Simulation summary

amorphous Ga-Zn oxide (Ga:Zn = 5:1), O atom (bonded to 3 Ga at 1.82 to 1.98 Å) (the lower in coupling of 2 such), defect-free, quenched sample 6 by HSE06 on r2SCAN geometries (remark: such values missed their lab check; a learned potential made the glass) => electric quadrupole coupling constant C_Q of the O-17 nucleus 5.39 MHz
a-In-Zn-O (cation ratio In:Zn = 2:1), O atom (neighbours Zn at 2.03 Å (which has 4 O), Zn at 2.08 Å (4 O), In at 2.09 Å (5 O), In at 2.17 Å (5 O); 3.36 Å from the defect) at an O vacancy (charge +2; the missing O was bonded to 3 In; nearest metals In at 2.0 Å, In at 2.3 Å, Zn at 3.3 Å, In at 3.3 Å and In at 3.6 Å) by HSE06 on r2SCAN geometries (remark: such values missed their lab check; a learned potential made the glass; the structure isn't a minimum in HSE06; includes a lasting rearrangement of the glass) => electric quadrupole coupling constant C_Q of the O-17 nucleus -2.73 MHz, η (EFG) 0.59
amorphous In-Zn oxide (In:Zn = 1:2), O atom (bonded to 2 In and 2 Zn at 1.94 to 2.17 Å), defect-free, quenched sample 3 by DFT (r2SCAN) (remark: such values missed their lab check; a learned potential made the glass) => electric quadrupole coupling constant C_Q of the O-17 nucleus -1.72 MHz, η (EFG) 0.85
amorphous In-Ga-Zn oxide (In:Ga:Zn = 1:4:1), O atom (bonded to 3 Ga; 2.72 Å from the defect) at an O vacancy holding two H (charge +2; as one H on metal and a hydroxyl; the missing O was bonded to 2 Ga and 1 Zn; nearest metals Ga at 1.9 Å, Ga at 2.2 Å, Zn at 2.6 Å, Ga at 3.0 Å and Ga at 3.6 Å) by LAK on r2SCAN geometries (remark: such values missed their lab check; a learned potential made the glass) => electric quadrupole coupling constant C_Q of the O-17 nucleus 5.59 MHz
amorphous In-Zn oxide (In:Zn = 5:1), O atom (bonded to 4 In; 3.29 Å from the defect) at interstitial H (charge -1; as a hydroxyl; nearest metals In at 2.5 Å, In at 2.5 Å, In at 2.6 Å, In at 2.9 Å and In at 2.9 Å) by HSE06 on r2SCAN geometries (remark: such values missed their lab check; a learned potential made the glass; the structure isn't a minimum in HSE06; it may ionize in a larger cell; metals trap two of the electrons, and in HSE06 such forms are almost never as stable as charge +1; includes a lasting rearrangement of the glass) => electric quadrupole coupling constant C_Q of the O-17 nucleus 1.26 MHz
a-Ga-Zn-O (cation ratio Ga:Zn = 1:1), O atom (bonded to 2 Ga and 1 Zn; 2.98 Å from the defect) at an O vacancy holding two H (charge +2; as one H on metal and a hydroxyl; the missing O was bonded to 2 Ga and 1 Zn; nearest metals Ga at 1.9 Å, Ga at 1.9 Å, Ga at 3.5 Å, Zn at 3.8 Å and Ga at 3.8 Å) by HSE06 on r2SCAN geometries (remark: such values missed their lab check; a learned potential made the glass; includes a lasting rearrangement of the glass) => electric quadrupole coupling constant C_Q of the O-17 nucleus 4.54 MHz
InGaZnO<sub>4</sub> with an amorphous structure, O atom (bonded to 1 Ga and 2 Zn; 2.66 Å from the defect) at an O vacancy holding one H (charge -1; as H on metal; the missing O was bonded to 1 In, 1 Ga and 1 Zn; nearest metals Zn at 1.7 Å, In at 1.9 Å, Ga at 2.3 Å, Ga at 2.6 Å and Ga at 3.1 Å) by LAK on r2SCAN geometries (remark: such values missed their lab check; a learned potential made the glass; it may ionize in a larger cell; metals trap two of the electrons, and in HSE06 such forms are almost never as stable as charge +1) => electric quadrupole coupling constant C_Q of the O-17 nucleus 4.07 MHz
a-Ga-Zn-O (cation ratio Ga:Zn = 1:2), O atom (bonded to 1 Ga and 2 Zn at 1.83 to 2.00 Å), melt-quench model no. 6, without defects by DFT (r2SCAN) (remark: such values missed their lab check; a learned potential made the glass) => electric quadrupole coupling constant C_Q of the O-17 nucleus 4.86 MHz, η (EFG) 0.41
amorphous Ga-Zn oxide (Ga:Zn = 1:5), O atom (bonded to 1 Ga and 2 Zn; 3.27 Å from the defect) at interstitial H (charge +1; as a hydroxyl; nearest metals Zn at 2.4 Å, Zn at 2.5 Å, Zn at 2.5 Å, Zn at 2.6 Å and Zn at 2.8 Å) by LAK on r2SCAN geometries (remark: such values missed their lab check; a learned potential made the glass; includes a lasting rearrangement of the glass) => electric quadrupole coupling constant C_Q of the O-17 nucleus 3.35 MHz
a-In-Zn-O (cation ratio In:Zn = 1:3), O atom (bonded to 2 In and 2 Zn; 2.57 Å from the defect) at an O vacancy holding one H (charge -1; as H on metal; the missing O was bonded to 1 In and 3 Zn; nearest metals In at 1.7 Å, Zn at 1.9 Å, Zn at 2.0 Å, Zn at 2.2 Å and Zn at 3.1 Å) by DFT (r2SCAN) (remark: such values missed their lab check; a learned potential made the glass; it may ionize in a larger cell; metals trap two of the electrons, and in HSE06 such forms are almost never as stable as charge +1) => electric quadrupole coupling constant C_Q of the O-17 nucleus 2.95 MHz, η (EFG) 0.40
amorphous In-Ga-Zn-O (In:Ga:Zn = 2:3:1), O atom (bonded to 2 In, 1 Ga and 1 Zn; 3.13 Å from the defect) at an O vacancy (charge +2; the missing O was bonded to 1 In and 2 Ga; nearest metals Ga at 1.9 Å, In at 2.0 Å, Ga at 2.2 Å, In at 2.9 Å and Ga at 3.6 Å) by LAK on r2SCAN geometries (remark: such values missed their lab check; a learned potential made the glass; includes a lasting rearrangement of the glass) => electric quadrupole coupling constant C_Q of the O-17 nucleus 2.83 MHz
amorphous In-Ga oxide (In:Ga = 2:1), O atom (bonded to 2 In and 1 Ga; 1.98 Å from the defect) at interstitial H (charge +1; as a hydroxyl; nearest metals In at 2.5 Å, In at 2.7 Å, Ga at 2.7 Å, In at 2.7 Å and In at 2.9 Å) by DFT (r2SCAN) (remark: such values missed their lab check; a learned potential made the glass) => electric quadrupole coupling constant C_Q of the O-17 nucleus 3.83 MHz, η (EFG) 0.62
a-In-Ga-O (cation ratio In:Ga = 1:1), O atom (bonded to 1 In and 2 Ga; 3.35 Å from the defect) at interstitial H (charge +1; as a hydroxyl; nearest metals Ga at 2.3 Å, Ga at 2.4 Å, Ga at 2.7 Å, Ga at 2.8 Å and In at 2.9 Å) by HSE06 on r2SCAN geometries (remark: such values missed their lab check; a learned potential made the glass) => electric quadrupole coupling constant C_Q of the O-17 nucleus 5.58 MHz
a-In-Ga-O (cation ratio In:Ga = 1:2), O atom (bonded to 1 In and 3 Ga at 1.86 to 2.45 Å), melt-quench model no. 5, without defects by DFT (r2SCAN) (remark: such values missed their lab check; a learned potential made the glass; the sign means little, as η is near 1) => electric quadrupole coupling constant C_Q of the O-17 nucleus -2.58 MHz, η (EFG) 0.90
a-Ga-Zn-O (cation ratio Ga:Zn = 2:1), O atom (bonded to 3 Ga at 1.87 to 1.91 Å), melt-quench model no. 6, without defects by HSE06 on r2SCAN geometries (remark: such values missed their lab check; a learned potential made the glass) => electric quadrupole coupling constant C_Q of the O-17 nucleus 5.12 MHz
amorphous In-Ga-Zn-O (In:Ga:Zn = 5:1:6), O atom (bonded to 4 In; 2.80 Å from the defect) at interstitial H (charge -1; as H on metal; nearest metals In at 1.8 Å, In at 1.9 Å, In at 2.8 Å, Ga at 3.1 Å and In at 3.5 Å) by LAK on r2SCAN geometries (remark: such values missed their lab check; a learned potential made the glass; usually not the lowest form at this charge; includes a lasting rearrangement of the glass) => electric quadrupole coupling constant C_Q of the O-17 nucleus 2.87 MHz
amorphous In-Ga-Zn oxide (In:Ga:Zn = 3:2:1), O atom (bonded to 3 In; 3.03 Å from the defect) at an O vacancy (charge 0; the missing O was bonded to 2 In, 1 Ga and 1 Zn; nearest metals In at 1.7 Å, Ga at 1.8 Å, Zn at 2.2 Å, In at 2.4 Å and In at 3.4 Å) by LAK on r2SCAN geometries (remark: such values missed their lab check; a learned potential made the glass) => electric quadrupole coupling constant C_Q of the O-17 nucleus 4.52 MHz
amorphous In-Zn oxide (In:Zn = 1:5), O atom (bonded to 1 In and 2 Zn; to 1 In and 3 Zn without the defect; 3.37 Å from the defect) at an O vacancy (charge +2; the missing O was bonded to 3 In and 1 Zn; nearest metals In at 2.3 Å, In at 2.4 Å, In at 2.7 Å, Zn at 2.8 Å and Zn at 3.2 Å) by LAK on r2SCAN geometries (remark: such values missed their lab check; a learned potential made the glass) => electric quadrupole coupling constant C_Q of the O-17 nucleus 2.77 MHz
a-In-Ga-O (cation ratio In:Ga = 3:1), O atom (bonded to 4 In at 2.19 to 2.36 Å), melt-quench model no. 6, without defects by HSE06 on r2SCAN geometries (remark: such values missed their lab check; a learned potential made the glass) => electric quadrupole coupling constant C_Q of the O-17 nucleus -2.92 MHz
amorphous In-Zn oxide (In:Zn = 1:1), O atom (bonded to 1 In and 3 Zn; 3.88 Å from the defect) at interstitial H (charge -1; as a hydroxyl; nearest metals Zn at 2.6 Å, Zn at 2.6 Å, In at 2.7 Å, In at 2.7 Å and Zn at 3.0 Å) by LAK on r2SCAN geometries (remark: such values missed their lab check; a learned potential made the glass; it may ionize in a larger cell; metals trap two of the electrons, and in HSE06 such forms are almost never as stable as charge +1; includes a lasting rearrangement of the glass) => electric quadrupole coupling constant C_Q of the O-17 nucleus -1.74 MHz
amorphous In-Ga-Zn-O (In:Ga:Zn = 1:1:2), O atom (bonded to 1 In, 2 Ga and 1 Zn; to 2 Ga and 1 Zn without the defect; 3.61 Å from the defect) at an O vacancy (charge +2; the missing O was bonded to 1 In and 2 Ga; nearest metals Ga at 1.8 Å, In at 2.4 Å, Ga at 2.7 Å, Ga at 3.2 Å and In at 3.6 Å) by HSE06 on r2SCAN geometries (remark: such values missed their lab check; a learned potential made the glass) => electric quadrupole coupling constant C_Q of the O-17 nucleus 2.90 MHz
amorphous In-Ga-Zn-O (In:Ga:Zn = 1:3:2), O atom (bonded to 2 Ga and 1 Zn at 1.85 to 2.04 Å), melt-quench model no. 6, without defects by DFT (r2SCAN) (remark: such values missed their lab check; a learned potential made the glass) => electric quadrupole coupling constant C_Q of the O-17 nucleus 5.66 MHz, η (EFG) 0.48
amorphous In-Ga-Zn-O (In:Ga:Zn = 2:1:3), O atom (bonded to 1 In, 1 Ga and 2 Zn; 3.89 Å from the defect) at an O vacancy holding two H (charge 0; as two H on metals; the missing O was bonded to 3 In and 1 Zn; nearest metals In at 2.0 Å, Zn at 2.3 Å, In at 2.5 Å, In at 2.5 Å and Zn at 2.6 Å) by HSE06 on r2SCAN geometries (remark: such values missed their lab check; a learned potential made the glass) => electric quadrupole coupling constant C_Q of the O-17 nucleus 2.64 MHz
amorphous In-Ga-Zn oxide (In:Ga:Zn = 1:2:1), O atom (bonded to 2 In and 1 Ga at 1.82 to 2.09 Å), defect-free, quenched sample 8 by HSE06 on r2SCAN geometries (remark: such values missed their lab check; a learned potential made the glass) => electric quadrupole coupling constant C_Q of the O-17 nucleus 5.41 MHz